Calculated properties

| Formula | Method | Remark | Result |
|---|---|---|---|
| O vacancy in amorphous In–Nb–O with a cation ratio In:Nb of 5:1 | r2SCAN | a learned potential made the glass; not checked against measurements; the RPA puts such levels lower in energy; single trapped electrons weren't searched, and may be lower in hybrids; at some sites another trap is over 1 eV lower | σ of the (+2/0) transition level over sites, same site for both charge states 0.29 eV |
| H_i in a-In-W-Zn-O (In:W:Zn = 3:1:2) | HSE06 | a learned potential made the glass; not checked against measurements; the RPA puts such levels lower in energy; single trapped electrons weren't searched, and may be lower in hybrids | standard deviation among sites of the thermodynamic charge transition level (+1/-1) 0.24 eV; standard deviation over sites of the transition level ε(+1/-1), including any exothermic hop at each charge 0.25 eV; width (standard deviation) of the distribution of (+1/-1) transition levels over sites (charge -1 limited to the hydride form) 0.22 eV |
| an O vacancy holding one H in amorphous In-Hf oxide (In:Hf = 5:1) | HSE06 (relaxed in HSE06) | a learned potential made the glass; not checked against measurements; the RPA puts such levels lower in energy; leaves out sites that trap nothing; some of its traps are shallow in r2SCAN, and may ionise in a larger cell | standard deviation over sites of the transition level ε(+1/-1), including any exothermic hop at each charge 0.38 eV |
| H_i in a-In-Sn-Zn-O (In:Sn:Zn = 4:1:1) | HSE06 (relaxed in HSE06) | a learned potential made the glass; not checked against measurements; the RPA puts such levels lower in energy; some of its traps are shallow in r2SCAN, and may ionise in a larger cell | standard deviation among sites of the thermodynamic charge transition level (+1/-1) 0.25 eV; standard deviation over sites of the transition level ε(+1/-1), including any exothermic hop at each charge 0.26 eV |
| O_i in a-In-Ga-Zn-O (In:Ga:Zn = 4:1:1) | HISS | a learned potential made the glass; not checked against measurements, and a related check on crystals missed | standard deviation among sites of the thermodynamic charge transition level (0/-2) 0.20 eV; width (standard deviation) of the distribution over sites of VBM-referenced (0/-2) transition levels 0.22 eV |
| O_i in a-Ga-Zn-O (Ga:Zn = 1:2) | DD-PBE0 | a learned potential made the glass; not checked against measurements, and a related check on crystals missed | standard deviation among sites of the thermodynamic charge transition level (0/-2) 0.19 eV; width (standard deviation) of the distribution over sites of VBM-referenced (0/-2) transition levels 0.20 eV |
| O vacancy in amorphous In-Ga-Sn-Zn oxide (In:Ga:Sn:Zn = 2:1:1:2) | HSE06 (relaxed in HSE06) | a learned potential made the glass; not checked against measurements; the RPA puts such levels lower in energy; some of its traps are shallow in r2SCAN, and may ionise in a larger cell | standard deviation among sites of the thermodynamic charge transition level (+2/0) 0.36 eV; standard deviation over sites of the transition level ε(+2/0), including any exothermic hop at each charge 0.30 eV; σ of the (+2/0) transition level over sites, same site for both charge states 0.40 eV |